Calculated properties

compound	symmetry	system	functional	remark	result
cesium platinum mercury bromide (Cs2PtHgBr6)	I4/mmm, tetragonal	(1 0 0) face, film thickness 3.9 Å	PBEsol	-	electron affinity 4.08 eV
Np2Ni2In intermetallic	P4/mbm, tetragonal	-	PBEsol	not the ground state	net magnetic moment 1.41 μB per atom
iron tantalum oxide (FeTa2O6)	C2/m, monoclinic	(0 1 0) face, film thickness 5.6 Å	r2SCAN	-	net magnetic moment 0.44 μB per atom
TiTaNbCo9 intermetallic	Amm2, orthorhombic	neutral Co vacancy defect (Vac_{Co}) (next to 8 Co, 2 Nb and 2 Ti), 24 atoms per supercell, pure elements as reference	r2SCAN	doubtful: the cells may differ in a second way, such as a distortion that only some of them made, so their differences needn't come from the stated change	formation energy 0.82 eV
Ti2TaNi2Al5	P4/mbm	neutral Al-on-Ti antisite, 40-atom cell	HSE06	-	density of states within about 0.4 eV of the Fermi level 0.443 states/eV per atom
La3Ni2IrZn3 intermetallic	P-6, hexagonal	-	PET-OMat-S (machine-learned potential)	-	volume 20.5 Å³ per atom
hafnium zinc nitride (Hf3Zn3N)	Fd-3m, cubic	substitutional La on the Hf site (La_{Hf}), sublattice concentration 1/12	rev-vdW-DF2	-	density of states within about 0.4 eV of the Fermi level 0.580 states/eV per atom
Rh2CoAl3 intermetallic	P4/mmm, tetragonal	-	PBEsol	-	elastic constant C13 135.6 GPa; elastic constant C33 351.3 GPa; elastic constant C44 127.7 GPa; largest spin moment on one atom 0.294 μB; Poisson's ratio (Hill average) 0.263; longitudinal speed of sound in a polycrystal 6.852 km/s
rubidium palladium fluoride (Rb2PdF6)	Fm-3m, cubic	(1 1 1) face, film thickness 4.9 Å	BEEF-vdW	doubtful: it includes the strain energy of another functional's geometry	surface energy 0.17 J/m²
zirconium titanium molybdenum nitride (Zr2TiMo3N6)	P312, trigonal	-	PBEsol	-	density of states within about 0.4 eV of the Fermi level 0.338 states/eV per atom
Ag5Al	P-3m1	(11-20) surface, 8.7 Å film	r2SCAN	-	mean distance to the nearest neighbour 2.756 Å; distance between the film's outermost nuclei 7.170 Å; shortest distance between two atoms 2.681 Å
calcium nitride (Ca3N)	P6_3/mcm, hexagonal	neutral interstitial H atom (H_{i}), Ca-rich environment, 24 atoms per supercell	r2SCAN	-	formation energy -0.71 eV
IrWO5	Amm2	F substituting for O (next to 2 Ir and 1 W), 1 in 20	PBEsol	-	substitution energy 0.25 eV
calcium copper germanide (CaCu2Ge)	P6_3/mmc, hexagonal	(10-10) face, film thickness 10.7 Å	HSE06	-	theoretical band gap 0.00 eV
K2NaI3	Immm	(100) surface, 7.2 Å film	PBEsol	-	electron affinity 2.10 eV
manganese cobalt aluminum boride (Mn2CoAl2B2)	Cmmm, orthorhombic	(1 0 0) face, film thickness 4.3 Å	r2SCAN	-	net magnetic moment 1.05 μB per atom